Simulation summary

- Sn2GeS4 (space group P21/c): r²SCAN+rVV10 single-crystal elastic constant C11 38.4 GPa, single-crystal elastic constant C12 12.1 GPa, single-crystal elastic constant C13 11.9 GPa, single-crystal elastic constant C22 32.8 GPa, single-crystal elastic constant C23 15.6 GPa, single-crystal elastic constant C33 46.2 GPa
- CuMg2IrO6 (space group P21/c): r²SCAN single-crystal elastic constant C11 243 GPa, single-crystal elastic constant C12 109 GPa, single-crystal elastic constant C13 104 GPa, single-crystal elastic constant C22 285 GPa, single-crystal elastic constant C23 102 GPa, single-crystal elastic constant C33 127 GPa
- ErAsSe (space group Pnma): r²SCAN single-crystal elastic constant C11 148 GPa, single-crystal elastic constant C12 42.1 GPa, single-crystal elastic constant C13 42.9 GPa, single-crystal elastic constant C22 166 GPa, single-crystal elastic constant C23 56.1 GPa, single-crystal elastic constant C33 155 GPa
- SrMg5Al2 (space group Immm): r²SCAN single-crystal elastic constant C11 60.2 GPa, single-crystal elastic constant C12 20.8 GPa, single-crystal elastic constant C13 29.5 GPa, single-crystal elastic constant C22 90.3 GPa, single-crystal elastic constant C23 13.4 GPa, single-crystal elastic constant C33 72.6 GPa
- BaPdScS3 (space group Cmcm): r²SCAN single-crystal elastic constant C55 27.7 GPa, single-crystal elastic constant C66 43.6 GPa
- Mg4SnN4 (space group P-1): r²SCAN single-crystal elastic constant C44 57.0 GPa, single-crystal elastic constant C55 57.6 GPa, single-crystal elastic constant C66 78.9 GPa, single-crystal elastic constant C14 -0.2 GPa, single-crystal elastic constant C15 -1.4 GPa, single-crystal elastic constant C16 -18.2 GPa
- MgNiAu2 (space group P4/mmm): r²SCAN single-crystal elastic constant C11 196 GPa, single-crystal elastic constant C12 92.2 GPa, single-crystal elastic constant C13 122 GPa, single-crystal elastic constant C33 167 GPa, single-crystal elastic constant C44 80.7 GPa, single-crystal elastic constant C66 36.4 GPa
- La4Ge5Si2 (space group P2/m): r²SCAN single-crystal elastic constant C44 61.1 GPa, single-crystal elastic constant C55 31.7 GPa, single-crystal elastic constant C66 63.1 GPa, single-crystal elastic constant C15 4.6 GPa, single-crystal elastic constant C25 2.1 GPa, single-crystal elastic constant C35 5.9 GPa